Simulation summary

According to PBEsol, the band of the symmetric Si-H stretch of SiH3 bonded to Ge (2 modes per cell) at the reacting site after the step Si2H6(g) → SiH3* + SiH3* (at neighbouring atoms of two dimers in one row (bare Ge and bare Ge)) on Si(001)-(2×1) surface terminated with hydrogen except at the reaction site (2.4 nm² surface cell) (remark: the product may have lower forms) has an intensity-weighted centroid of the harmonic frequencies of 2127 cm⁻¹.